Calculated properties

1. tetragonal NiLa2O4(112) slab (P4_2/ncm, tetragonal), outermost layer O, subsurface a half layer of O, 2 Ni, 2 O and LaO, from the bulk band edges: DFT-HSE06 electron affinity χ 1.55 eV
2. tetragonal HgCuAgGeS4 (I-4, tetragonal), copper-site magnesium (Mg_Cu), under the most favorable growth conditions for the defect: r²SCAN with HSE06 band edges formation energy with the Fermi level at midgap 0.21 eV
3. diamond cubic Si (Fd-3m), interstitial N: r²SCAN with HSE06 band edges emission FWHM at 300 K for electron capture in charge state +1 0.29 eV
4. SrCu2Si (R-3m), (0001) surface, ending in Sr over Cu: DFT-r2SCAN electron work function 3.14 eV
5. rhombohedral Ir3MnLa2(01-12) slab (R-3m, rhombohedral), outermost layer La, subsurface 2 Ir: DFT-r2SCAN electron work function 2.38 eV
6. AlTi2N MAX phase, dilute Ag impurity: DFT-r2SCAN (remark: it replaces Al) ΔH_sol at saturation 0.46 eV, ΔV on adding the solute 2.7 Å³ per solute atom
7. tetragonal Ga3Fe (P4_2/mnm, tetragonal), hydrogen in an interstitial position (H_i), under the most favorable growth conditions for the defect: r²SCAN with HSE06 band edges (remark: further charges may be stable) formation energy with the Fermi level at midgap 0.89 eV
8. Mn3Co (I4/mmm), (101) surface, ending in half a plane of Mn over Mn, Mn and Co: DFT-r2SCAN electron work function 4.00 eV
9. monoclinic Bi2Ba5O10 (Cc, monoclinic), interstitial barium (Ba_i): r²SCAN with HSE06 band edges (remark: further charges may be stable) (2+/0) thermodynamic transition level above the valence band edge 1.88 eV, (2+/0) thermodynamic transition level below the conduction band edge 0.91 eV
10. orthorhombic In6PdRhBa2(101) slab (Immm, orthorhombic), outermost layer Pd, subsurface 2 In and, on the other side, outermost layer 2 In, subsurface In: DFT-r2SCAN mean specific surface energy 0.71 J m⁻², average isotropic surface stress (positive = tensile) 0.0 N/m
11. 4H-SiC (P63mc), Mo on C's site, site 2b at 1/3 2/3 0.44: r²SCAN with HSE06 band edges (remark: further charges may be stable) acceptor ionization energy (0/1-) 3.02 eV, (0/1-) thermodynamic transition level below the conduction band edge 0.12 eV
12. tetragonal NaCsTe (P4/nmm, tetragonal), interstitial sodium (Na_i), under the most favorable growth conditions for the defect: r²SCAN+rVV10 with HSE06 band edges formation energy with the Fermi level at midgap 0.19 eV
13. monoclinic Cu2SiTe3(021) slab (Cc, monoclinic), outermost layer Cu, subsurface Te, Cu, Te and Cu, from the bulk band edges: DFT-HSE06 valence band maximum below the vacuum level 5.32 eV
14. tetragonal Ga2GeTe (I-42d, tetragonal), tellurium-site nitrogen (N_Te): r²SCAN+rVV10 with HSE06 band edges acceptor ionization energy (0/1-) 0.01 eV, (0/1-) thermodynamic transition level below the conduction band edge 1.12 eV
15. Sr2V0.467Ir0.533O4 (I4/mmm, tetragonal), random substitutional alloy: r²SCAN+U (remark: One of its two starts of the spins gave no result, and may have been far lower, so its energies are only upper limits) mean absolute spin magnetic moment within Ir atomic spheres 0.26 μB, mean absolute spin magnetic moment within V atomic spheres 0.54 μB
16. monoclinic Cd3Te2Se (Cc, monoclinic), hydrogen in an interstitial position (H_i): r²SCAN+rVV10 with HSE06 band edges (1+/1-) thermodynamic transition level above the valence band edge 1.19 eV, (1+/1-) thermodynamic transition level below the conduction band edge 0.28 eV
17. Sc2GeI2 (R-3m): r²SCAN+rVV10 density of states at the Fermi level with spin-orbit coupling 0.03 per eV per atom
18. rhombohedral ScSb3Te6 (R-3m, rhombohedral), antimony-site tin (Sn_Sb): r²SCAN+rVV10 with HSE06 band edges (remark: further charges may be stable) unpaired electron number in the q = 0 state 1, unpaired electron number in the q = -1 state 0.00
19. Ba2(NO3)(OH)3 (P-62m), (10-11) surface, ending in half a plane of OH over Ba, from the bulk band edges: DFT-r2SCAN valence band maximum below the vacuum level 5.17 eV
20. tetragonal ZnMg3O4(110) slab (P4/mmm, tetragonal), outermost layer ZnMg3O4, subsurface ZnMg3O4: DFT-r2SCAN specific surface energy 1.02 J m⁻²
21. tetragonal InCuSiS4 (I-4, tetragonal), sulfur-site fluorine (F_S): r²SCAN with HSE06 band edges unpaired electron number in the q = +1 state 0.00, unpaired electron number in the q = 0 state 1, unpaired electron number in the q = -1 state 0.00
22. tetragonal SnMgCu2Te4 (I-42m, tetragonal), excess electron self-trapped as a small polaron: r²SCAN+rVV10 (remark: no self-trapped carrier was found) trapping energy E_trap 0.00 eV
23. monoclinic In2Ag2TeSe3 (C2, monoclinic), indium-site tin (Sn_In), under the most favorable growth conditions for the defect: r²SCAN+rVV10 with HSE06 band edges energy of formation for net charge +1 with the electron chemical potential at the VBM -0.12 eV, energy of formation for net charge 0 with the electron chemical potential at the VBM 0.79 eV, energy of formation for net charge -1 with the electron chemical potential at the VBM 1.91 eV
24. tetragonal Sr4Se3S (P4/mmm, tetragonal), hydrogen in an interstitial position (H_i): DFT-HSE06 (1+/1-) thermodynamic transition level above the valence band edge 1.94 eV, (1+/1-) thermodynamic transition level below the conduction band edge 1.16 eV
25. wurtzite-stannite HgCu2GeS4, copper-site chromium (Cr_Cu): DFT-HSE06 (1+/0) thermodynamic transition level above the valence band edge 0.92 eV, donor ionization energy (1+/0) 0.27 eV
26. cubic GaCe3(111) slab (Pm-3m, cubic), outermost layer GaCe3, subsurface GaCe3: DFT-r2SCAN scalar surface stress ½ Tr f (positive if tensile) 0.8 N/m
27. Rb2S2 (P-62m), interstitial H: r²SCAN+rVV10 with HSE06 band edges emission FWHM at 300 K for electron capture in charge state 0 0.50 eV
28. alpha-quartz GeO2 (P3121), Si on Ge's site next to Y on Ge's site: DFT-r2SCAN (remark: Si_Ge–Y_Ge can rearrange into a lower defect) acceptor ionization energy (0/1-) 1.01 eV
29. tetragonal RhBaGe3(001) slab (I4mm, tetragonal), outermost layer a half layer of Ba, subsurface Ge: DFT-r2SCAN electron work function 2.14 eV
30. tetragonal Cr2BiAgO8 (I-4, tetragonal), vacant oxygen site (Va_O), on the 8g position, fractional coordinates 0.12, 0.24, 0.42: r²SCAN with HSE06 band edges (remark: further charges may be stable; By its imaginary polar vibration the perfect crystal would distort at 0 K, and these numbers are for the undistorted form) unpaired electron number in the q = +2 state 0.00, unpaired electron number in the q = +1 state 1
31. Wadsley–Roth Nb9O25P (I-4, tetragonal), interstitial oxygen (O_i): DFT-HSE06 (remark: By its imaginary polar vibration the perfect crystal would distort at 0 K, and these numbers are for the undistorted form) (2+/1+) thermodynamic transition level above the valence band edge 0.43 eV, (2+/1+) thermodynamic transition level below the conduction band edge 3.26 eV, (1+/0) thermodynamic transition level above the valence band edge 1.58 eV, donor ionization energy (1+/0) 2.11 eV, (0/2-) thermodynamic transition level above the valence band edge 2.45 eV, (0/2-) thermodynamic transition level below the conduction band edge 1.23 eV
32. orthorhombic Al2Ga2As2O9 (Pbam, orthorhombic), vacant oxygen site (Va_O), Wyck. 2c, x/a = 0, y/b = 0.5, z/c = 0: r²SCAN with HSE06 band edges acceptor ionization energy (0/1-) 4.32 eV, (0/1-) thermodynamic transition level below the conduction band edge 0.68 eV, (1-/2-) thermodynamic transition level above the valence band edge 4.49 eV, (1-/2-) thermodynamic transition level below the conduction band edge 0.51 eV